First-principles data

crystal & case & functional & remark & adsorption energy before reaction (negative if bound) [eV] & reaction energy (from the separated reactants to the separated products) [eV] & reaction energy (from the separated reactants to the separated products, at the best site found) [eV] & reaction energy (from the separated reactants to the adsorbed products, before desorption) [eV] & desorption energy of the gaseous product [eV] \\
\hline
hydroxylated (101) surface of α-cristobalite SiO$_{2}$, 4.9 OH nm⁻², all single silanols & reaction O-Hf(NEtMe)3* + MeOH → O-Hf(NEtMe)2(OMe)* + HNEtMe (co-reactant's ligand exchange; following O-H* + Hf(NEtMe)4 → O-Hf(NEtMe)3* + HNEtMe; the grafted Hf is bonded to one O and one OH of the surface), 1.63 nm² supercell & RPBE//r²SCAN+rVV10 & not checked against measurements & -0.08 & -1.07 & -1.08 & -0.36 & -0.71 \\